{"formula": "amorphous multicomponent oxide with In, Ga and Zn cations in a mole ratio of 5:1:3", "case": "O atom (bonded to 3 In and 1 Zn at 1.92 to 2.30 Å), defect-free, quenched sample 2", "xc": "HSE06 on r²SCAN geometries", "remark": "such values missed their lab check; a learned potential made the glass", "quadrupole coupling C_Q of ¹⁷O [MHz]": 3.08}
{"formula": "InGaZnO4 quenched into the amorphous state at 270 K ps⁻¹", "case": "O atom (bonded to 1 In, 1 Ga and 1 Zn; to 1 In, 1 Ga and 2 Zn without the defect; 2.84 Å from the defect) at an O vacancy (charge +2; the missing O was bonded to 1 Ga and 2 Zn; nearest metals Ga at 2.0 Å, Ga at 3.0 Å, Zn at 3.0 Å, Zn at 3.0 Å and Ga at 3.1 Å)", "xc": "DFT-r2SCAN", "remark": "such values missed their lab check; a learned potential made the glass; includes a lasting rearrangement of the glass", "quadrupole coupling C_Q of ¹⁷O [MHz]": 4.70, "field-gradient asymmetry η": 0.61}
{"formula": "indium gallium oxide (amorphous, 3 In per 1 Ga)", "case": "O atom (bonded to 2 In and 1 Ga; to 2 In and 2 Ga without the defect; 3.25 Å from the defect) at an O vacancy holding two H (charge +2; as one H on metal and a hydroxyl; the missing O was bonded to 1 In and 2 Ga; nearest metals Ga at 1.7 Å, Ga at 2.2 Å, In at 2.4 Å, In at 3.2 Å and Ga at 3.4 Å)", "xc": "HSE06 on r²SCAN geometries", "remark": "such values missed their lab check; a learned potential made the glass; includes a lasting rearrangement of the glass", "quadrupole coupling C_Q of ¹⁷O [MHz]": 4.72}
{"formula": "amorphous multicomponent oxide with In, Ga and Zn cations in a mole ratio of 2:1:1", "case": "O atom (bonded to 2 In and 2 Zn; 2.78 Å from the defect) at an O vacancy (charge +2; the missing O was bonded to 3 In; nearest metals In at 2.2 Å, In at 2.5 Å, Ga at 2.7 Å, Zn at 2.7 Å and Zn at 2.8 Å)", "xc": "DFT-r2SCAN", "remark": "such values missed their lab check; a learned potential made the glass; includes a lasting rearrangement of the glass", "quadrupole coupling C_Q of ¹⁷O [MHz]": -2.88, "field-gradient asymmetry η": 0.52}
{"formula": "indium gallium oxide (amorphous, 1 In per 1 Ga)", "case": "O atom (bonded to 1 In and 2 Ga; 3.58 Å from the defect) at interstitial H (charge -1; as H on metal; nearest metals Ga at 1.7 Å, In at 2.0 Å, Ga at 2.7 Å, In at 3.3 Å and In at 3.3 Å)", "xc": "LAK on r²SCAN geometries", "remark": "such values missed their lab check; a learned potential made the glass; usually not the lowest form at this charge", "quadrupole coupling C_Q of ¹⁷O [MHz]": 4.18}
{"formula": "amorphous multicomponent oxide with In, Ga and Zn cations in a mole ratio of 1:3:6", "case": "O atom (bonded to 1 Ga and 3 Zn; 3.17 Å from the defect) at an O vacancy holding two H (charge +2; as one H on metal and a hydroxyl; the missing O was bonded to 1 Ga and 3 Zn; nearest metals Ga at 1.8 Å, Zn at 2.1 Å, Zn at 2.3 Å, Zn at 2.8 Å and Zn at 3.3 Å)", "xc": "DFT-r2SCAN", "remark": "such values missed their lab check; a learned potential made the glass; the structure isn't a minimum in HSE06", "quadrupole coupling C_Q of ¹⁷O [MHz]": -2.71, "field-gradient asymmetry η": 0.75}
{"formula": "amorphous multicomponent oxide with In, Ga and Zn cations in a mole ratio of 1:1:2", "case": "O atom (bonded to 1 Ga and 3 Zn at 1.87 to 2.07 Å), defect-free, quenched sample 3", "xc": "LAK on r²SCAN geometries", "remark": "such values missed their lab check; a learned potential made the glass", "quadrupole coupling C_Q of ¹⁷O [MHz]": -2.63}
{"formula": "amorphous In-Zn oxide (In:Zn = 1:3)", "case": "O atom (bonded to 2 In and 2 Zn; 3.17 Å from the defect) at interstitial H (charge -1; as a hydroxyl; nearest metals Zn at 2.6 Å, In at 2.7 Å, In at 2.8 Å, Zn at 2.9 Å and Zn at 2.9 Å)", "xc": "DFT-r2SCAN", "remark": "such values missed their lab check; a learned potential made the glass; it may ionize in a larger cell; metals trap two of the electrons, and in HSE06 such forms are almost never as stable as charge +1", "quadrupole coupling C_Q of ¹⁷O [MHz]": -2.06, "field-gradient asymmetry η": 0.80}